{"formula": "YHf2F11", "sg": "Ibam", "xc": "r2SCAN shifted to the HSE06 gap", "onset of direct absorption at 1 per μm [eV]": 9.19, "computed onset above band gap [eV]": 0.31, "onset of direct absorption at 10 per μm [eV]": 9.64, "direct absorption at 589 nm [per μm]": 0.00, "efficiency of an ideal solar cell 0.5 μm thick by direct absorption [%]": 0.0}